{"compound": "monoclinic ordered Zr0.5Hf0.5O2", "space_group": "#4", "system": "using the ZrTiO4 cell parameters", "method": "PBE", "electron band mass [m_0]": 1.38}